First-principles data

Task: estimate the DFT (r2SCAN) result for a Zn atom (neighbours O at 1.92, 1.98, 2.05 and 2.17 Å; nearest metal Ga at 2.82 Å; 2.34 Å from the defect) at an O vacancy with one H 2.5 Å away (charge 0; as H on metal; the missing O was bonded to 1 Ga and 2 Zn; the metals nearest to the vacant site are Ga at 1.6 Å, Zn at 1.7 Å, Zn at 2.3 Å, Ga at 3.2 Å and Ga at 3.4 Å) in amorphous Ga-Zn-O with Ga:Zn = 1:1 (remark: a learned potential made the glass; this form is never the stable one in HSE06).
Answer: N_s↑ − N_s↓ in the atom's PAW sphere -0.001 electrons, p spin population ρ_p inside the atom's PAW sphere 0.000 electrons and d-projected spin population within the atomic PAW sphere 0.004 electrons

Task: estimate the LAK on r2SCAN geometries result for an O atom (neighbours Ga at 1.82 Å (which has 3 O), Zn at 2.06 Å (5 O), In at 2.10 Å (5 O); 3.1 Å from the defect) at an O vacancy holding one H (charge 0; as H on metal; the missing O was bonded to 1 In, 2 Ga and 1 Zn; nearest metals Zn at 1.7 Å, Ga at 1.9 Å, Ga at 2.3 Å, In at 2.7 Å and Ga at 3.2 Å) in non-crystalline In–Ga–Zn oxide with [In]:[Ga]:[Zn] = 1:3:6 (remark: a learned potential made the glass; it may ionize in a larger cell; this form is never the stable one in HSE06).
Answer: N_s↑ − N_s↓ in the atom's PAW sphere 0.008 electrons and p spin population ρ_p inside the atom's PAW sphere 0.051 electrons

Q: What does HSE06 on r2SCAN geometries give for a Ga atom (neighbours O at 1.83, 1.84 and 1.90 Å; H at 1.65 Å; nearest metal Ga at 3.04 Å; 1.65 Å from the defect) at an O vacancy holding one H (charge 0; as H on metal; the missing O was bonded to 1 Ga and 3 Zn; nearest metals Zn at 1.7 Å, Zn at 2.0 Å, Zn at 2.1 Å, Ga at 2.2 Å and Zn at 3.3 Å) in amorphous Ga-Zn oxide (Ga:Zn = 1:2) (remark: a learned potential made the glass; this form is never the stable one in HSE06)?
A: The N_s↑ − N_s↓ in the atom's PAW sphere is 0.031 electrons, the p spin population ρ_p inside the atom's PAW sphere is 0.045 electrons and the d-projected spin population within the atomic PAW sphere is 0.008 electrons.

Task: estimate the LAK on r2SCAN geometries result for an O atom (neighbours Ga at 1.85 Å (which has 4 O), Ga at 1.98 Å (4 O), In at 2.13 Å (6 O); 3.9 Å from the defect) at an O vacancy holding one H (charge 0; as H on metal; the missing O was bonded to 4 Ga; nearest metals Ga at 1.7 Å, Ga at 2.0 Å, Ga at 2.1 Å, Ga at 2.1 Å and Ga at 3.3 Å) in amorphous In-Ga-O with In:Ga = 1:2 (remark: a learned potential made the glass; this form is never the stable one in HSE06).
Answer: N_s↑ − N_s↓ in the atom's PAW sphere 0.008 electrons and p spin population ρ_p inside the atom's PAW sphere 0.061 electrons

Task: estimate the LAK on r2SCAN geometries result for a Ga atom (neighbours O at 1.86, 1.87 and 1.87 Å; nearest metal Ga at 2.75 Å; 1.97 Å from the defect) with the most spin in its sphere at an O vacancy holding one H (charge 0; as H on metal; the missing O was bonded to 3 Ga; nearest metals Ga at 1.7 Å, Ga at 2.0 Å, Ga at 2.0 Å, Zn at 3.5 Å and Ga at 3.5 Å) in amorphous Ga-Zn-O with Ga:Zn = 2:1 (remark: a learned potential made the glass; this form is never the stable one in HSE06).
Answer: N_s↑ − N_s↓ in the atom's PAW sphere 0.118 electrons, p spin population ρ_p inside the atom's PAW sphere 0.101 electrons and d-projected spin population within the atomic PAW sphere 0.004 electrons

Q: What does LAK on r2SCAN geometries give for an O atom (neighbours Ga at 1.96 Å (which has 4 O), Ga at 1.98 Å (5 O), Ga at 2.07 Å (6 O), In at 2.28 Å (5 O); 2.75 Å from the defect) at an O vacancy holding one H (charge 0; as H on metal; the missing O was bonded to 3 Ga; nearest metals Ga at 1.8 Å, Ga at 2.1 Å, Ga at 2.1 Å, In at 3.2 Å and Ga at 3.4 Å) in amorphous In-Ga-O with In:Ga = 1:5 (remark: a learned potential made the glass; it may ionize in a larger cell; this form is never the stable one in HSE06)?
A: The N_s↑ − N_s↓ in the atom's PAW sphere is 0.006 electrons and the p spin population ρ_p inside the atom's PAW sphere is 0.038 electrons.

Q: What does HSE06 on r2SCAN geometries give for a Ga atom (neighbours O at 1.79, 1.86, 1.90 and 1.91 Å; nearest metal Ga at 3.10 Å; 6.5 Å from the defect) at an O vacancy holding one H (charge 0; as H on metal; the missing O was bonded to 3 Ga; nearest metals Ga at 1.5 Å, Ga at 2.0 Å, Ga at 3.0 Å, Ga at 3.2 Å and Ga at 3.3 Å) in Ga2O3 in the amorphous phase (remark: a learned potential made the glass; this form is never the stable one in HSE06)?
A: The N_s↑ − N_s↓ in the atom's PAW sphere is 0.009 electrons, the p spin population ρ_p inside the atom's PAW sphere is 0.010 electrons and the d-projected spin population within the atomic PAW sphere is 0.001 electrons.

Q: What does LAK on r2SCAN geometries give for a Ga atom (neighbours O at 1.79, 1.82, 1.83 and 1.85 Å; nearest metal Ga at 2.91 Å; 4.41 Å from the defect) at an O vacancy holding one H (charge 0; as H on metal; the missing O was bonded to 2 In and 1 Ga; nearest metals Ga at 1.8 Å, In at 2.3 Å, Zn at 2.9 Å, In at 3.0 Å and Ga at 3.1 Å) in amorphous InGaZnO4 of low density (4.75 g/cm³) (remark: a learned potential made the glass; this form is never the stable one in HSE06)?
A: The N_s↑ − N_s↓ in the atom's PAW sphere is 0.003 electrons, the p spin population ρ_p inside the atom's PAW sphere is 0.005 electrons and the d-projected spin population within the atomic PAW sphere is 0.001 electrons.

Q: What does HSE06 on r2SCAN geometries give for an O atom (neighbours In at 2.12 Å (which has 4 O), In at 2.21 Å (6 O), In at 2.26 Å (5 O), In at 2.27 Å (6 O); 2.71 Å from the defect) at an O vacancy holding one H (charge 0; as H on metal; the missing O was bonded to 3 In; nearest metals In at 2.0 Å, In at 2.1 Å, In at 2.1 Å, Ga at 3.5 Å and In at 3.8 Å) in non-crystalline In–Ga–Zn oxide with [In]:[Ga]:[Zn] = 3:1:1 (remark: a learned potential made the glass; it may ionize in a larger cell; this form is never the stable one in HSE06)?
A: The N_s↑ − N_s↓ in the atom's PAW sphere is 0.007 electrons and the p spin population ρ_p inside the atom's PAW sphere is 0.048 electrons.

Q: What does DFT (r2SCAN) give for an H atom (neighbours Ga at 1.55 Å (which has 3 O), Zn at 1.98 Å (4 O); nearest O at 2.41 and 2.62 Å) at an O vacancy with one H 2.1 Å away (charge 0; as H on metal; the missing O was bonded to 2 In, 1 Ga and 1 Zn; the metals nearest to the vacant site are In at 1.7 Å, In at 1.8 Å, Ga at 2.5 Å, Zn at 2.6 Å and Zn at 3.2 Å) in non-crystalline In–Ga–Zn oxide with [In]:[Ga]:[Zn] = 2:1:3 (remark: a learned potential made the glass; this form is never the stable one in HSE06)?
A: The N_s↑ − N_s↓ in the atom's PAW sphere is 0.009 electrons.

Task: estimate the LAK on r2SCAN geometries result for a Zn atom (neighbours O at 1.85, 1.86 and 1.94 Å; H at 1.75 Å; nearest metal In at 3.08 Å; 1.75 Å from the defect) at interstitial H (charge 0; as H on metal; nearest metals Zn at 1.8 Å, In at 2.2 Å, In at 2.8 Å, In at 3.0 Å and Zn at 3.1 Å) in amorphous In-Zn-O with In:Zn = 5:1 (remark: a learned potential made the glass; the structure isn't a minimum in HSE06; this form is never the stable one in HSE06).
Answer: N_s↑ − N_s↓ in the atom's PAW sphere -0.014 electrons, p spin population ρ_p inside the atom's PAW sphere 0.004 electrons and d-projected spin population within the atomic PAW sphere 0.082 electrons

Q: What does LAK on r2SCAN geometries give for a Zn atom (neighbours O at 1.93, 1.95, 1.97 and 2.07 Å; nearest metal Zn at 2.71 Å; 3.67 Å from the defect) at an O vacancy holding one H (charge 0; as H on metal; the missing O was bonded to 4 Zn; nearest metals Zn at 1.8 Å, Zn at 1.9 Å, Zn at 2.1 Å, Zn at 2.4 Å and Zn at 3.6 Å) in amorphous Ga-Zn oxide (Ga:Zn = 1:5) (remark: a learned potential made the glass; this form is never the stable one in HSE06)?
A: The N_s↑ − N_s↓ in the atom's PAW sphere is 0.003 electrons, the p spin population ρ_p inside the atom's PAW sphere is 0.002 electrons and the d-projected spin population within the atomic PAW sphere is 0.001 electrons.

Q: What does DFT (r2SCAN) give for an In atom (neighbours O at 2.07, 2.18, 2.18, 2.20 and 2.32 Å; H at 2.00 Å; nearest metal In at 3.06 Å; 2.0 Å from the defect) at an O vacancy holding one H (charge 0; as H on metal; the missing O was bonded to 3 In; nearest metals In at 1.8 Å, In at 2.3 Å, In at 2.3 Å, Zn at 3.1 Å and In at 3.5 Å) in amorphous In-Zn-O with In:Zn = 2:1 (remark: a learned potential made the glass; it may ionize in a larger cell; this form is never the stable one in HSE06)?
A: The N_s↑ − N_s↓ in the atom's PAW sphere is 0.011 electrons, the p spin population ρ_p inside the atom's PAW sphere is 0.013 electrons and the d-projected spin population within the atomic PAW sphere is 0.010 electrons.